With DFT (r2SCAN), we obtain for an O vacancy near the interface of HfO2/SiO2 on the Si(001) substrate (0.8 Å deep in a-SiO2 beyond interface no. 3 (second interface of SiO2 with HfO2), 2 Hf and 1 Si around the site) (remark: one site in one model; a metastable level in HSE06; not converged with the cell's size; the same calculation in HSE06 missed its lab check) a +2/+1 CTL with respect to the VBM of Si of 0.21 eV.
Calculations on H_i close to the Si(001)–HfO2 boundary (0.1 Å into the amorphous HfO2 from interface 2, the lower (001) face of Si against HfO2, bonded to 1 O at charge +1, bonded to 1 H at charge -1) with DFT (r2SCAN) (remark: one site in one model; the defect moves or rebonds away from this site; its depth differs with its charge; the same calculation in HSE06 missed its lab check) yield a +1/-1 CTL with respect to the VBM of Si of 0.66 eV.